Q: What does r2SCAN meta-GGA give for BaGeSi in Pmmm?
A: The electrons per atom (filled shells, Ba 5p) is 6.0, the band centre from the Fermi level (filled shells, Ba 5p) is -13.74 eV, the electrons per atom (filled shells, Ge 4s) is 1.6, the band centre from the Fermi level (filled shells, Ge 4s) is -8.14 eV, the electrons per atom (filled shells, Ge 4p) is 3.3 and the band centre from the Fermi level (filled shells, Ge 4p) is -2.42 eV.

Q: What does r2SCAN+rVV10 give for digallium triselenide in C2/m?
A: The electrons per atom (filled shells, Ga 4s) is 1.0, the band centre from the valence band top (filled shells, Ga 4s) is -6.98 eV, the electrons per atom (filled shells, Ga 4p) is 1.7, the electrons per atom (filled shells, Se 4p) is 4.4 and the band centre from the valence band top (filled shells, Se 4p) is -2.65 eV.

Task: estimate the r2SCAN meta-GGA result for Y2RuIrGa in Imm2.
Answer: electrons per atom (filled shells, Y 4d) 1.9, band centre from the Fermi level (filled shells, Y 4d) -2.48 eV, electrons per atom (filled shells, Ru 4d) 7.5, band centre from the Fermi level (filled shells, Ru 4d) -1.97 eV, electrons per atom (filled shells, Ir 5d) 8.1 and band centre from the Fermi level (filled shells, Ir 5d) -2.69 eV

Q: What does r2SCAN meta-GGA give for ordered AuGa$_{1.5}$Al$_{0.5}$ in P$\bar{4}$m2?
A: The electrons per atom (filled shells, Au 5d) is 9.5, the band centre from the Fermi level (filled shells, Au 5d) is -5.96 eV, the electrons per atom (filled shells, Ga 4s) is 1.2, the band centre from the Fermi level (filled shells, Ga 4s) is -6.46 eV, the electrons per atom (filled shells, Ga 4p) is 2.1 and the band centre from the Fermi level (filled shells, Ga 4p) is -3.89 eV.

Task: estimate the r2SCAN meta-GGA result for the calcium gold indium germanide Ca$_{2}$Au$_{4}$InGe$_{3}$ in P$\bar{4}$m2.
Answer: electrons per atom (filled shells, Au 5d) 9.6, band centre from the Fermi level (filled shells, Au 5d) -5.14 eV, electrons per atom (filled shells, In 5s) 1.3, band centre from the Fermi level (filled shells, In 5s) -5.74 eV, electrons per atom (filled shells, In 5p) 2.3 and band centre from the Fermi level (filled shells, In 5p) -3.62 eV

Q: What does r2SCAN+rVV10 give for C4H14F2N2O10P2U2 in P-1?
A: The electrons per atom (filled shells, O 2p) is 4.7, the band centre from the valence band top (filled shells, O 2p) is -2.23 eV, the electrons per atom (filled shells, F 2p) is 5.5 and the band centre from the valence band top (filled shells, F 2p) is -3.16 eV.

Task: estimate the r2SCAN meta-GGA result for the europium platinum germanide EuPtGe$_{3}$ in I4mm.
Answer: electrons per atom (filled shells, Ge 4s) 1.4, band centre from the Fermi level (filled shells, Ge 4s) -8.71 eV, electrons per atom (filled shells, Ge 4p) 2.6 and band centre from the Fermi level (filled shells, Ge 4p) -3.78 eV

Task: estimate the r2SCAN meta-GGA result for molybdenum antimonide in Im$\bar{3}$m.
Answer: electrons per atom (filled shells, Mo 4d) 5.6, band centre from the Fermi level (filled shells, Mo 4d) -1.77 eV, electrons per atom (filled shells, Sb 5s) 1.6, band centre from the Fermi level (filled shells, Sb 5s) -9.09 eV, electrons per atom (filled shells, Sb 5p) 3.2 and band centre from the Fermi level (filled shells, Sb 5p) -2.90 eV

Q: What does r2SCAN meta-GGA give for BaWO$_{6}$Se in P2$_{1}$/c?
A: The electrons per atom (filled shells, O 2p) is 4.9 and the band centre from the valence band top (filled shells, O 2p) is -2.29 eV.

Q: What does r2SCAN+U give for the strontium chromium oxide Sr$_{2}$CrO$_{4}$ in Pnma?
A: The electrons per atom (filled shells, Cr 3d) is 4.0, the band centre from the valence band top (filled shells, Cr 3d) is -3.89 eV, the electrons per atom (filled shells, O 2p) is 5.1 and the band centre from the valence band top (filled shells, O 2p) is -3.78 eV.

Task: estimate the r2SCAN+rVV10 result for lanthanum sulfide bromide in P2$_{1}$/c.
Answer: electrons per atom (filled shells, La 5d) 1.7, electrons per atom (filled shells, La 4f) 0.2, band centre from the valence band top (filled shells, La 4f) -1.24 eV, electrons per atom (filled shells, S 3p) 4.7, band centre from the valence band top (filled shells, S 3p) -1.38 eV and electrons per atom (filled shells, Br 4p) 5.4

Task: estimate the r2SCAN meta-GGA result for intermetallic V$_{4}$WRu$_{5}$ in P4/mmm.
Answer: electrons per atom (filled shells, V 3d) 3.8, band centre from the Fermi level (filled shells, V 3d) -2.87 eV, electrons per atom (filled shells, W 5d) 4.8, band centre from the Fermi level (filled shells, W 5d) -2.90 eV, electrons per atom (filled shells, Ru 4d) 7.3 and band centre from the Fermi level (filled shells, Ru 4d) -3.54 eV

Task: estimate the r2SCAN+rVV10 result for C6H16N2S4W in P-1.
Answer: electrons per atom (filled shells, N 2p) 3.9, band centre from the valence band top (filled shells, N 2p) -8.30 eV, electrons per atom (filled shells, H 1s) 0.6, band centre from the valence band top (filled shells, H 1s) -6.28 eV, electrons per atom (filled shells, W 5d) 4.6 and band centre from the valence band top (filled shells, W 5d) -2.84 eV

Task: estimate the r2SCAN meta-GGA result for the cerium aluminum germanide Ce$_{2}$Al$_{3}$Ge$_{4}$ in Cmce.
Answer: electrons per atom (filled shells, Ce 5d) 2.2, band centre from the Fermi level (filled shells, Ce 5d) -3.29 eV, electrons per atom (filled shells, Ce 4f) 1.2, band centre from the Fermi level (filled shells, Ce 4f) -0.50 eV, electrons per atom (filled shells, Al 3p) 1.8 and band centre from the Fermi level (filled shells, Al 3p) -4.86 eV

Task: estimate the r2SCAN+rVV10 result for PN$_{4}$H$_{8}$Cl in Pbcn.
Answer: electrons per atom (filled shells, P 3p) 1.5, band centre from the valence band top (filled shells, P 3p) -5.93 eV, electrons per atom (filled shells, N 2p) 4.4, band centre from the valence band top (filled shells, N 2p) -4.18 eV, electrons per atom (filled shells, H 1s) 0.5 and band centre from the valence band top (filled shells, H 1s) -6.49 eV

Task: estimate the r2SCAN+U+rVV10 result for the potassium cadmium nickel chloride K$_{2}$CdNiCl$_{6}$ in R$\bar{3}$m.
Answer: electrons per atom (filled shells, Cl 3p) 5.7 and band centre from the valence band top (filled shells, Cl 3p) -1.72 eV

Task: estimate the r2SCAN+U result for Cu$_{5}$Mn$_{2}$P$_{4}$O$_{18}$H$_{2}$ in P$\bar{1}$.
Answer: electrons per atom (filled shells, Cu 3d) 9.2, band centre from the valence band top (filled shells, Cu 3d) -3.69 eV, electrons per atom (filled shells, Mn 3d) 5.2, band centre from the valence band top (filled shells, Mn 3d) -1.94 eV, electrons per atom (filled shells, H 1s) 0.3 and band centre from the valence band top (filled shells, H 1s) -6.91 eV

Q: What does r2SCAN meta-GGA give for intermetallic Ti$_{2}$NiZn in P4mm?
A: The electrons per atom (filled shells, Ti 3d) is 3.0, the band centre from the Fermi level (filled shells, Ti 3d) is -1.46 eV, the electrons per atom (filled shells, Ni 3d) is 8.9, the band centre from the Fermi level (filled shells, Ni 3d) is -2.13 eV, the electrons per atom (filled shells, Zn 3d) is 9.9 and the band centre from the Fermi level (filled shells, Zn 3d) is -7.47 eV.

Task: estimate the r2SCAN meta-GGA result for Al$_{3}$Cu$_{2}$PdZrSc$_{2}$ in Amm2.
Answer: electrons per atom (filled shells, Sc 3d) 1.8, band centre from the Fermi level (filled shells, Sc 3d) -1.67 eV, electrons per atom (filled shells, Zr 4d) 3.2, band centre from the Fermi level (filled shells, Zr 4d) -1.72 eV, electrons per atom (filled shells, Pd 4d) 9.2 and band centre from the Fermi level (filled shells, Pd 4d) -4.05 eV

Task: estimate the r2SCAN meta-GGA result for MgCu$_{2}$AsSe$_{4}$ in I$\bar{4}$2m.
Answer: electrons per atom (filled shells, Cu 3d) 9.7, band centre from the Fermi level (filled shells, Cu 3d) -2.29 eV, electrons per atom (filled shells, As 4s) 1.8, band centre from the Fermi level (filled shells, As 4s) -11.43 eV, electrons per atom (filled shells, As 4p) 2.8 and electrons per atom (filled shells, Se 4p) 4.8

Task: estimate the r2SCAN meta-GGA result for intermetallic Ca$_{2}$IrPdAl$_{4}$ in Amm2.
Answer: electrons per atom (filled shells, Ir 5d) 8.4, band centre from the Fermi level (filled shells, Ir 5d) -2.89 eV, electrons per atom (filled shells, Pd 4d) 9.4, band centre from the Fermi level (filled shells, Pd 4d) -3.94 eV, electrons per atom (filled shells, Al 3p) 2.4 and band centre from the Fermi level (filled shells, Al 3p) -2.83 eV

Task: estimate the r2SCAN+rVV10 result for NbSeCl in R3m.
Answer: electrons per atom (filled shells, Nb 4d) 4.1, band centre from the valence band top (filled shells, Nb 4d) -2.84 eV, electrons per atom (filled shells, Se 4p) 4.3, band centre from the valence band top (filled shells, Se 4p) -3.26 eV, electrons per atom (filled shells, Cl 3p) 5.2 and band centre from the valence band top (filled shells, Cl 3p) -5.91 eV

Task: estimate the r2SCAN+U result for Ce$_{2}$Br$_{5}$F$_{2}$ in Cmmm.
Answer: electrons per atom (filled shells, F 2p) 5.4 and band centre from the Fermi level (filled shells, F 2p) -4.94 eV

Q: What does r2SCAN+rVV10 give for C11H8AgN5O3 in P-1, no. 2?
A: The electrons per atom (filled shells, N 2p) is 2.8, the band centre from the valence band top (filled shells, N 2p) is -5.80 eV, the electrons per atom (filled shells, H 1s) is 0.7 and the band centre from the valence band top (filled shells, H 1s) is -6.37 eV.